Computed values

MoN (molybdenum mononitride) (#62), Ar at a vacancy trap on the Mo sublattice, 6 N and 8 Mo around the argon atom by r²SCAN+rVV10 on rescaled r²SCAN geometries (remark: not checked against measurements; the small cell strains the interstitial, raising its energy) → Eb of interstitial Ar to the vacancy (no ZPE, Eb > 0 for attraction) 5.58 eV, trapping energy of interstitial argon at the vacancy (positive if trapping is favourable, including r2SCAN zero-point energy) 5.58 eV
Ni2Al3 (P-3m1), Ar trapped at a vacancy of Ni, Ar next to 6 Al and 1 Ni, host Al displaced off the lattice sites by RPBE on rescaled r²SCAN geometries (remark: not checked against measurements) → Eb of interstitial Ar to the vacancy (no ZPE, Eb > 0 for attraction) 1.40 eV, trapping energy of interstitial argon at the vacancy (positive if trapping is favourable, including r2SCAN zero-point energy) 1.42 eV
CoSi2 (cobalt disilicide) (#225), Ar at a vacancy trap on the Si sublattice, 4 Co and 6 Si around the argon atom by RPBE on rescaled r²SCAN geometries (remark: not checked against measurements) → Eb of interstitial Ar to the vacancy (no ZPE, Eb > 0 for attraction) 2.00 eV, trapping energy of interstitial argon at the vacancy (positive if trapping is favourable, including r2SCAN zero-point energy) 2.00 eV
OsAl (Pm-3m), Ar trapped at a vacancy of Al, Ar next to 7 Al and 4 Os, one Os atom moved from its own site to a site of Al by RPBE on rescaled r²SCAN geometries (remark: not checked against measurements; the small cell strains the interstitial, raising its energy; the lone vacancy reconstructs, with one Os atom moved from its own site to a site of Al) → Eb of interstitial Ar to the vacancy (no ZPE, Eb > 0 for attraction) 5.95 eV, trapping energy of interstitial argon at the vacancy (positive if trapping is favourable, including r2SCAN zero-point energy) 5.96 eV
TiAlN2 (#141), Ar at a vacancy trap on the N sublattice, Ar environment Al_3Ti_3N_10 by r²SCAN (remark: not checked against measurements; the small cell strains the interstitial, raising its energy) → Eb of interstitial Ar to the vacancy (no ZPE, Eb > 0 for attraction) 6.02 eV, interstitial Ar–vacancy binding energy including zero-point energy (positive = attractive) 6.03 eV
RhAl (rhodium aluminide) (#221), Ar at a vacancy trap on the Al sublattice, 8 Rh and 6 Al around the argon atom by r²SCAN+rVV10 on rescaled r²SCAN geometries (remark: not checked against measurements; the small cell strains the interstitial, raising its energy) → Eb of interstitial Ar to the vacancy (no ZPE, Eb > 0 for attraction) 7.21 eV, trapping energy of interstitial argon at the vacancy (positive if trapping is favourable, including r2SCAN zero-point energy) 7.22 eV
TiSi2 (Cmcm), Ar trapped at a vacancy of Si, the lowest of the inequivalent Si sites, Ar next to 4 Ti and 8 Si by r²SCAN (remark: not checked against measurements; the lowest interstitial has a host atom off its site, which may take a high barrier to reach; the small cell strains the interstitial, raising its energy; includes the vacancy's move to another kind of site) → Eb of interstitial Ar to the vacancy (no ZPE, Eb > 0 for attraction) 4.58 eV, interstitial Ar–vacancy binding energy including zero-point energy (positive = attractive) 4.59 eV